Task: estimate the RPBE ΔSCF on r2SCAN+rVV10 geometries result for a surface Pt atom (bonded to 9 Pt, and to Cl of the adsorbate; level with the adsorbate-free surface's top heavy atom; one of 6 alike) beside the adsorbed product of the step SiH2Cl* → SiH2* + Cl* (earlier: SiH2Cl2 dissociates at its bond to Cl) on bare Pt(111) (coverage 0.94 per nm²) (remark: its lab check passed, but had no case like this; the program warned about the relaxation's electronic state; the product may have lower forms).
Answer: Pt 4f7/2 binding energy (referenced to the Fermi level, calibrated to one measured line) 70.94 eV and Pt 4f7/2 BE shift from the substrate signal -0.12 eV